Simulation summary

Mo3Mn(111) surface [No. 123] was studied in DFT (r2SCAN), where its work function equals 4.00 eV.
Ni2Pd6H(111) surface [No. 225] was studied in DFT (r2SCAN), where its work function equals 4.98 eV.
Y6Fe2Ga(110) surface [No. 71] was studied in DFT (r2SCAN), where its work function equals 3.32 eV.
BaSrAg2Bi2(031) surface [No. 58] was studied in r2SCAN+rVV10, where its work function equals 3.48 eV.
Within DFT (r2SCAN), the (112) surface of Y6Rh5Cu [Cmmm] is found to have a work function of 3.14 eV.
NbV4CrAu2(112) surface [No. 115] was studied in DFT (r2SCAN), where its work function equals 4.06 eV.
ScIr5SnB3(010) surface [No. 26] was studied in DFT (r2SCAN), where its work function equals 4.74 eV.
low-temperature Mn4Al11(01-1) surface was studied in DFT (r2SCAN), where its work function equals 4.25 eV.
Within r2SCAN+rVV10, SrCaAg2Bi2(10-1) surface [No. 11] is found to have a work function of 3.97 eV.
Within DFT (r2SCAN), Ti5NbNi4(111) surface [No. 83] (non-spin-polarized) is found to have a work function of 3.69 eV.
Pd6CuCd5(001) surface [No. 71] was studied in DFT (r2SCAN), where its work function equals 4.21 eV.
AuZn(210) surface [No. 198] was studied in DFT (r2SCAN), where its work function equals 4.42 eV.
Fe3Bi(11-20) surface [No. 194] was studied in DFT (r2SCAN), where its work function equals 4.06 eV.
The (201) surface of MgHfTa2N4 [Pmma] was studied in DFT (r2SCAN), where its work function equals 3.57 eV.
CaNi4Ga2(310) surface [No. 136] (non-spin-polarized) was studied in DFT (r2SCAN), where its work function equals 3.70 eV.
Hf2Si(112) surface [No. 70] was studied in DFT (r2SCAN), where its work function equals 3.69 eV.
Mn2Co3Si(100) surface [No. 65] was studied in DFT (r2SCAN), where its work function equals 4.53 eV.
Ti2MnNiGe2(120) surface [No. 31] was studied in r2SCAN+rVV10, where its work function equals 4.61 eV.
Within DFT (r2SCAN), L10 MnPt(102) surface is found to have a work function of 4.11 eV.
A (001) slab of mackinawite (FeS) was studied in r2SCAN+rVV10, where its work function equals 4.94 eV.
Within r2SCAN+rVV10, Ba2Bi(101) surface [No. 139] is found to have a work function of 2.27 eV.
Within DFT (r2SCAN), MnCu2(001) surface [No. 129] is found to have a work function of 4.24 eV.
Within DFT (r2SCAN), the (101) surface of MnFe2P3 [Pnma] is found to have a work function of 5.04 eV.
The (211) surface of LiNbRu2 [Fm-3m] was studied in DFT (r2SCAN), where its work function equals 3.92 eV.